DFT results

* La2PdSn3 (Pmm2): DFT-r2SCAN bare Drude plasma energy 2.46 eV, lowest principal unscreened plasma frequency 2.16 eV, energy of the lowest plasmon mode 12.37 eV, opaque-surface solar absorptance α_sol 47 %, luminous transmittance of a 10 nm thick film 27 %, hyperbolic bandwidth 0.00 eV
* BaP2Rh3 (C2/m): DFT-r2SCAN bare Drude plasma energy 2.51 eV, lowest principal unscreened plasma frequency 1.60 eV, energy of the lowest plasmon mode 15.95 eV, −ε1/ε2 at 633 nm 0.05, opaque-surface solar absorptance α_sol 47 %, luminous transmittance of a 10 nm thick film 28 %
* Ca2Ga2MgPd5 (P4/mbm): DFT-r2SCAN bare Drude plasma energy 4.43 eV, lowest principal unscreened plasma frequency 3.56 eV, energy of the lowest plasmon mode 8.24 eV, −ε1/ε2 at 633 nm 0.78, opaque-surface solar absorptance α_sol 33 %, luminous transmittance of a 10 nm thick film 38 %
* VRh2Cu (Pmmn): DFT-r2SCAN bare Drude plasma energy 3.26 eV, lowest principal unscreened plasma frequency 2.96 eV, energy of the lowest plasmon mode 9.23 eV, opaque-surface solar absorptance α_sol 34 %, luminous transmittance of a 10 nm thick film 8 %, hyperbolic bandwidth 0.00 eV
* Pt6Cu5Au (Immm): DFT-r2SCAN bare Drude plasma energy 5.69 eV, lowest principal unscreened plasma frequency 5.26 eV, −ε1/ε2 at 633 nm 0.70, opaque-surface solar absorptance α_sol 30 %, luminous transmittance of a 10 nm thick film 27 %, hyperbolic bandwidth 0.00 eV
* Ca5Mg3 (P4/mmm): DFT-r2SCAN bare Drude plasma energy 4.76 eV, lowest principal unscreened plasma frequency 4.63 eV, energy of the lowest plasmon mode 9.35 eV, −ε1/ε2 at 633 nm 1.8, opaque-surface solar absorptance α_sol 27 %, luminous transmittance of a 10 nm thick film 55 %
* AuAlSe2 (P21/m): r2SCAN+rVV10 bare Drude plasma energy 1.53 eV, lowest principal unscreened plasma frequency 0.17 eV, energy of the lowest plasmon mode 14.98 eV, opaque-surface solar absorptance α_sol 71 %, luminous transmittance of a 10 nm thick film 76 %, hyperbolic bandwidth 0.05 eV
* Ag2Al3Zn3 (C2/m): DFT-r2SCAN bare Drude plasma energy 7.14 eV, lowest principal unscreened plasma frequency 4.93 eV, energy of the lowest plasmon mode 12.85 eV, −ε1/ε2 at 633 nm 0.57, opaque-surface solar absorptance α_sol 22 %, luminous transmittance of a 10 nm thick film 12 %
* CaCuSb2 (P4/nmm): DFT-r2SCAN bare Drude plasma energy 4.92 eV, lowest principal unscreened plasma frequency 2.56 eV, energy of the lowest plasmon mode 2.50 eV, extent of the optically clear region above the plasmon energy 0.00 eV, −ε1/ε2 at 633 nm 0.75, opaque-surface solar absorptance α_sol 38 %
* InSc4Zn3 (R-3m): DFT-r2SCAN bare Drude plasma energy 3.42 eV, lowest principal unscreened plasma frequency 3.23 eV, energy of the lowest plasmon mode 13.25 eV, −ε1/ε2 at 633 nm 0.00, opaque-surface solar absorptance α_sol 48 %, luminous transmittance of a 10 nm thick film 27 %
* Al2Cu15La2 (R-3m): DFT-r2SCAN bare Drude plasma energy 3.60 eV, lowest principal unscreened plasma frequency 3.35 eV, energy of the lowest plasmon mode 12.08 eV, −ε1/ε2 at 633 nm 0.89, opaque-surface solar absorptance α_sol 28 %, luminous transmittance of a 10 nm thick film 32 %
* Ba2CuAu3Sb4 (P-4m2): r2SCAN+rVV10 bare Drude plasma energy 4.17 eV, lowest principal unscreened plasma frequency 2.39 eV, energy of the lowest plasmon mode 11.45 eV, opaque-surface solar absorptance α_sol 48 %, luminous transmittance of a 10 nm thick film 27 %, hyperbolic bandwidth 0.00 eV
* Ga3Ni2Ru (P4/mmm): DFT-r2SCAN bare Drude plasma energy 5.36 eV, lowest principal unscreened plasma frequency 3.84 eV, energy of the lowest plasmon mode 19.24 eV, −ε1/ε2 at 633 nm 0.16, opaque-surface solar absorptance α_sol 43 %, luminous transmittance of a 10 nm thick film 33 %
* Ag2BaIn5 (Immm): DFT-r2SCAN bare Drude plasma energy 4.82 eV, lowest principal unscreened plasma frequency 4.25 eV, energy of the lowest plasmon mode 10.46 eV, −ε1/ε2 at 633 nm 0.77, opaque-surface solar absorptance α_sol 29 %, luminous transmittance of a 10 nm thick film 20 %
* HfTa5 (Cmmm): DFT-r2SCAN bare Drude plasma energy 6.37 eV, lowest principal unscreened plasma frequency 5.24 eV, energy of the lowest plasmon mode 20.64 eV, −ε1/ε2 at 633 nm 0.96, opaque-surface solar absorptance α_sol 32 %, luminous transmittance of a 10 nm thick film 47 %
* Au9Ti (C2/m): DFT-r2SCAN bare Drude plasma energy 3.81 eV, lowest principal unscreened plasma frequency 3.33 eV, −ε1/ε2 at 633 nm 0.50, opaque-surface solar absorptance α_sol 34 %, luminous transmittance of a 10 nm thick film 18 %, hyperbolic bandwidth 0.00 eV